Calculated properties

A Zn atom (bonded to 4 O; 3.79 Å from the defect) at interstitial H (charge -1; as a hydroxyl; nearest metals Zn at 2.4 Å, Zn at 2.4 Å, Zn at 2.4 Å, Zn at 2.7 Å and Ga at 2.9 Å) in amorphous Ga-Zn-O with Ga:Zn = 1:2 was studied in LAK on r2SCAN geometries (remark: such values missed their lab check; a learned potential made the glass; it may ionize in a larger cell; metals trap two of the electrons, and in HSE06 such forms are almost never as stable as charge +1; includes a lasting rearrangement of the glass), where its ⁶⁷Zn quadrupolar coupling constant C_Q equals -10.6 MHz.

A Zn atom (neighbours O at 1.89, 1.90 and 1.91 Å; nearest metal Zn at 2.85 Å; 3.72 Å from the defect) at an O vacancy (charge +2; the missing O was bonded to 1 In and 3 Zn; nearest metals Zn at 1.7 Å, Zn at 1.9 Å, Zn at 2.5 Å, In at 2.7 Å and Zn at 3.3 Å) in amorphous In-Zn-O with In:Zn = 1:5 was studied in HSE06 on r2SCAN geometries (remark: such values missed their lab check; a learned potential made the glass; includes a lasting rearrangement of the glass), where its ⁶⁷Zn quadrupolar coupling constant C_Q equals 52.2 MHz and its electric field gradient asymmetry parameter equals 0.13.